Simulation summary

formula	case	functional	remark	result
elementary step Ta(CH₃)₃Cl₂* + Al(CH₃)₃* → Al(CH₃)₃Cl* + Ta(CH₃)₃Cl* on Al-terminated Al₃Ta(110)	-	optB88-vdW//rev-vdW-DF2	this method puts whole depositions too far uphill; an adsorbed state has a lower form, perhaps behind a barrier	reaction energy at infinite separation of the adsorbed species -1.41 eV
bare Ru(0001)	surface Ru atom (bonded to 9 Ru, and to 2 C and Ru of the adsorbate; 0.1 Å above the adsorbate-free surface's top heavy atom) beside intact adsorbed (2,4-dimethylpentadienyl)(ethylcyclopentadienyl)ruthenium, coverage 0.99 per nm²	r2SCAN ΔSCF on r2SCAN+rVV10 geometries	its lab check passed, but had no case like this; partly dissociated, with a bond stretched by over 18%	ruthenium 3d5/2 electron binding energy below the Fermi level after calibration against a single experimental peak 279.90 eV; Ru 3d5/2 relative binding energy (substrate line set to zero) -0.09 eV; initial-state contribution to the Ru 3d5/2 core-level shift relative to the substrate peak -0.11 eV; final-state component of the Ru 3d5/2 CLS (referenced to the substrate line) 0.02 eV
H loss from cyclo[CH(O)CHCH₂CH₂CHCH]* to the surface, giving cyclo[CH(O)CHCH₂CHCHCH]* + H*, on Rh(211)	-	r2SCAN+rVV10//rev-vdW-DF2	not checked against measurements; the slab's lower magnetic state isn't used	reaction energy at infinite separation of the adsorbed species -0.61 eV
the gas-phase reaction TiCp(NMe2)3 + NH3 → Ti(NH2)(NMe2)3 + CpH	-	transition-state theory on r2SCAN-D4//PBE0-D3(BJ)	not checked against measurements; the barrier from the reactants' complex may be much higher	log10 of the pseudo-first-order rate constant in s⁻¹ at 100 Pa of co-reactant and 200 °C -7.4; log10 of the pseudo-first-order rate constant in s⁻¹ at 100 Pa of co-reactant and 300 °C -5.7; log10 of the pseudo-first-order rate constant in s⁻¹ at 100 Pa of co-reactant and 400 °C -4.4
amorphous SiO2 with 4.1 OH per nm²	MoO2Cl2 adsorbed on a full inhibitor layer of butyltrihydroxysilane (bound by Si(nBu)(OH)3 + H* → SiC4H11O2* + H2O; 2.8 per nm²), less one molecule per cell,, 1.45 nm² cell	r2SCAN+rVV10	not checked against measurements; one patch of a glass that a learned potential made; the slab has a lower form	energy of molecular adsorption, with negative values meaning bound -1.05 eV
beta-Ga₂O₃	Ta substituting for Ga (Ta_Ga), in its lowest form at each charge	DD-r2SCAN	not checked against measurements	lowest principal value of the elastic dipole tensor for q = +2, EF = E_VBM (positive = expansive) 5.6 eV; elastic dipole tensor, middle principal component, q = +2, EF at VBM, positive if the defect expands the lattice 8.3 eV; largest principal value of the elastic dipole tensor in charge state +2 with the Fermi level at the VBM (positive for lattice expansion) 10.4 eV
the gas-phase reaction MoOF4 + Si(NH2)(OSiH3)3 → MoO(NHSi(OSiH3)3)F3 + HF	second reactant: a molecular model of an amino group on oxide; surface modeled: silicon oxynitride	transition-state theory with Eckart tunneling on PW6B95-D3(BJ)//ωB97X-D3(BJ)	not checked against measurements	decadic logarithm of the reaction rate constant in cm³ per molecule per second at 100 °C in the high-pressure limit -18.8; decadic logarithm of the reaction rate constant in cm³ per molecule per second at 200 °C in the high-pressure limit -18.2; decadic logarithm of the reaction rate constant in cm³ per molecule per second at 300 °C in the high-pressure limit -17.8; decadic logarithm of the reaction rate constant in cm³ per molecule per second at 400 °C in the high-pressure limit -17.5
isolated neutral H–Lu diatomic system	lowest electronic state found	scalar-relativistic r2SCAN	-	energy spacing of the two most stable electronic configurations identified at an interatomic distance of 0.07 Å 0.02 eV; energy spacing of the two most stable electronic configurations identified at an interatomic distance of 0.1 Å 0.01 eV; energy spacing of the two most stable electronic configurations identified at an interatomic distance of 0.125 Å 0.01 eV; energy spacing of the two most stable electronic configurations identified at an interatomic distance of 0.15 Å 0.03 eV; energy spacing of the two most stable electronic configurations identified at an interatomic distance of 0.2 Å 0.05 eV; energy spacing of the two most stable electronic configurations identified at an interatomic distance of 0.25 Å 0.09 eV